First-principles data

crystal & symmetry & system & experimental value & functional & result \\
\hline
K$_3$Bi$_2$O$_2$F$_5$ & Cmc2$_1$ & - & - & r²SCAN & volume 19.1 Å3/atom \\
lanthanum cobalt selenide (LaCo$_2$Se$_2$) & I4/mmm & - & - & r²SCAN & maximum local moment m$_{max}$ 1.24 μB; magnetisation μ$_{0M}$ 0.00 T; absolute DOS spin polarization at E$_F$ 0.0 %; energy of the lowest non-ferromagnetic order relative to the ferromagnetic state -19 meV per magnetic atom \\
Re2FeCoB2 & Pmc21 & - & - & r²SCAN & shear elastic modulus 125 GPa; modulus of elasticity in tension 330 GPa \\
Na2GeSe3 & Cc & - & Na2GeSe3 (monoclinic, second modification): density = 3.72 g/cm³ (X-ray density) & r²SCAN+rVV10 & crystallographic density D$_x$ 3.57 g/cm³; energy relative to competing phases 56 meV atom⁻¹; cohesive energy 3.24 eV/atom \\
K$_2$ReOF$_4$ & P4/mmm & - & - & r²SCAN & maximum local moment m$_{max}$ 1.16 μB; magnetisation μ$_{0M}$ 0.00 T; energy of the lowest non-ferromagnetic order relative to the ferromagnetic state -335 meV per magnetic atom \\
chromium oxide (Cr$_2$O$_3$) & R-3c & double counting: following, kelvin: 600 & - & PBEsol+DMFT at 600 K & DMFT magnetic-ion character of the band-edge states (lesser of the two edge values, 0 if there is no gap or a broad band defines it) 82 % \\
KCo2Te2 & Cmmm & j: 0.7, double counting: fixed, kelvin: 600 & - & PBEsol+DMFT at 600 K with J = 0.7 eV and a fixed double counting, paramagnetic & maximum single-axis long-lived local moment of the paramagnetic phase from DMFT 1.0 μB; maximum instantaneous local moment along a single axis (DMFT) 1.64 μB \\
LuAgO2 & P63/mmc & - & - & HSE06 & magnetic moment per atom 0.00 Bohr magnetons per atom \\
Co(OH)3 & P1 & - & - & r²SCAN+U+rVV10 & magnetic moment per atom 0.00 Bohr magnetons per atom \\
cesium titanium niobium oxide (CsTiNbO$_5$) & C2/m & - & - & r²SCAN & volume 15.7 Å3/atom \\
manganese chromium niobium oxide (MnCr$_2$NbO$_8$) & Imm2 & - & - & r²SCAN+U & ΔH$_f$ -2.33 eV/atom \\
Y2Pt3Ge3Si2 & C2 & - & - & r²SCAN & volume 17.9 Å3/atom \\